DFT results

Calculations on one N atom captured by the Os monovacancy in OsAl in Pm-3m, No. 221 with PBEsol on rescaled r2SCAN geometries (remark: not checked against measurements) yield a log10 of the vacancy concentration per host atom required to trap 50% of the N at 100 °C of -9.1, a log10 of the vacancy concentration per host atom required to trap 50% of the N at 400 °C of -5.4 and a log10 of the vacancy concentration per host atom required to trap 50% of the N at 800 °C of -3.7.
With PBEsol on rescaled r2SCAN geometries, we obtain for one N atom captured by the Al monovacancy in nickel monoaluminide in Pm-3m, No. 221 (remark: not checked against measurements; the lone vacancy reconstructs, with one Ni atom moved from its own site to a site of Al) a log10 of the vacancy concentration per host atom required to trap 50% of the N at 100 °C of -14.9, a log10 of the vacancy concentration per host atom required to trap 50% of the N at 400 °C of -8.4 and a log10 of the vacancy concentration per host atom required to trap 50% of the N at 800 °C of -5.3.
With PBEsol on rescaled r2SCAN geometries, we obtain for N trapped at a vacancy of Au in AuAl2 in Fm-3m (remark: not checked against measurements) a log10 of the vacancy concentration per host atom required to trap 50% of the N at 100 °C of -30.2, a log10 of the vacancy concentration per host atom required to trap 50% of the N at 400 °C of -16.7 and a log10 of the vacancy concentration per host atom required to trap 50% of the N at 800 °C of -10.5.
With RPBE on rescaled r2SCAN geometries, we obtain for one N atom captured by the Si monovacancy in nickel monosilicide in Pnma, No. 62 (remark: not checked against measurements) a log10 of the vacancy concentration per host atom required to trap 50% of the N at 100 °C of -9.4, a log10 of the vacancy concentration per host atom required to trap 50% of the N at 400 °C of -5.5 and a log10 of the vacancy concentration per host atom required to trap 50% of the N at 800 °C of -3.6.
With PBEsol on rescaled r2SCAN geometries, we obtain for one N atom captured by the Cu monovacancy in copper dialuminide in I4/mcm, No. 140 (remark: not checked against measurements) a log10 of the vacancy concentration per host atom required to trap 50% of the N at 100 °C of -4.0, a log10 of the vacancy concentration per host atom required to trap 50% of the N at 400 °C of -2.7 and a log10 of the vacancy concentration per host atom required to trap 50% of the N at 800 °C of -2.1.
With PBEsol on rescaled r2SCAN geometries, we obtain for one N atom captured by the Si monovacancy in palladium silicide in P-62m, No. 189 (lowest-energy Si site) (remark: not checked against measurements; the whole cell distorts, so it may depend much on the cell's size) a log10 of the vacancy concentration per host atom required to trap 50% of the N at 100 °C of -9.4, a log10 of the vacancy concentration per host atom required to trap 50% of the N at 400 °C of -5.5 and a log10 of the vacancy concentration per host atom required to trap 50% of the N at 800 °C of -3.6.
With DFT-r2SCAN, we obtain for N bound to a monovacancy in copper in Fm-3m, No. 225 (remark: not checked against measurements) a log10 of the vacancy concentration per host atom required to trap 50% of the N at 100 °C of -5.9, a log10 of the vacancy concentration per host atom required to trap 50% of the N at 400 °C of -3.7 and a log10 of the vacancy concentration per host atom required to trap 50% of the N at 800 °C of -2.7.
With r2SCAN+rVV10 on rescaled r2SCAN geometries, we obtain for N trapped at a vacancy in W in Im-3m (remark: not checked against measurements) a log10 of the vacancy concentration per host atom required to trap 50% of the N at 100 °C of -36.6, a log10 of the vacancy concentration per host atom required to trap 50% of the N at 400 °C of -20.4 and a log10 of the vacancy concentration per host atom required to trap 50% of the N at 800 °C of -12.9.
Calculations on one N atom captured by the Ir monovacancy in iridium monosilicide in Pnma, No. 62 with r2SCAN+rVV10 on rescaled r2SCAN geometries (remark: not checked against measurements) yield a log10 of the vacancy concentration per host atom required to trap 50% of the N at 100 °C of -24.2, a log10 of the vacancy concentration per host atom required to trap 50% of the N at 400 °C of -13.6 and a log10 of the vacancy concentration per host atom required to trap 50% of the N at 800 °C of -8.7.
Calculations on one N atom captured by the Ti monovacancy in titanium monosilicide in Pnma, No. 62 with PBEsol on rescaled r2SCAN geometries (remark: not checked against measurements) yield a log10 of the vacancy concentration per host atom required to trap 50% of the N at 100 °C of -8.5, a log10 of the vacancy concentration per host atom required to trap 50% of the N at 400 °C of -4.7 and a log10 of the vacancy concentration per host atom required to trap 50% of the N at 800 °C of -3.0.
With RPBE on rescaled r2SCAN geometries, we obtain for one N atom captured by the Al monovacancy in titanium aluminide in P4/mmm, No. 123 (remark: not checked against measurements; run without spin, though r2SCAN would give the crystal moments) a log10 of the vacancy concentration per host atom required to trap 50% of the N at 100 °C of -10.6, a log10 of the vacancy concentration per host atom required to trap 50% of the N at 400 °C of -6.1 and a log10 of the vacancy concentration per host atom required to trap 50% of the N at 800 °C of -4.1.
Calculations on one N atom captured by the Al monovacancy in titanium trialuminide in I4/mmm, No. 139 (lowest-energy Al site) with PBEsol on rescaled r2SCAN geometries (remark: not checked against measurements) yield a log10 of the vacancy concentration per host atom required to trap 50% of the N at 100 °C of -13.6, a log10 of the vacancy concentration per host atom required to trap 50% of the N at 400 °C of -7.9 and a log10 of the vacancy concentration per host atom required to trap 50% of the N at 800 °C of -5.3.